DFT results

| Compound | Space group | System | Method | Result |
|---|---|---|---|---|
| LiSrCd4 | P6/mmm, #191 | (0001) face | r²SCAN | surface energy per unit area 0.61 J m-2 |
| GeSeS | I2_12_12_1, #24 | - | r²SCAN+rVV10 | K0 25 GPa |
| AsSe2 | C2 | - | r²SCAN's bands fitted to HSE06's (with spin-orbit coupling) | E_CBM − E_VBM of the bands used (HSE06+SOC) 1.72 eV |
| Ho2Ta2C3 | C2/m | - | r²SCAN | density 11.29 g/cm^3; energy above the convex hull of competing phases -9 meV atom⁻¹; electronic DOS g(EF) 0.42 per eV per atom |
| Zn5Te4S | I-4, #82 | temperature: 300 | r²SCAN+rVV10 | lattice thermal conductivity along [001] at room temperature obtained by solving the BTE with r2SCAN force constants 9.60 W/(m·K) |
| Y2ZrPd3Al3 | Amm2, #38 | - | r²SCAN | volume per atom 19.1 Å³ per atom |
| LiFeGe2O6 | C2/c, #15 | - | r²SCAN+U | K0 92 GPa |
| Tl2TiO3 | Pnma, #62 | (101) face | r²SCAN | ionization potential (IP) 4.75 eV |